First-principles data

| Compound | Space group | System | measured | Theory | Calculated widest gap near the Fermi level [eV] | Calculated gap between filled and empty levels [eV] |
|---|---|---|---|---|---|---|
| trigonal Mg3Pb3P2TeO14 | P321, #150 | O-site F (site 3 of 3), site fraction 1/28 | undoped Mg3Pb3P2TeO14 (trigonal, P321): band gap 4.96 eV | DFT-r2SCAN | 2.105 | 0.945 |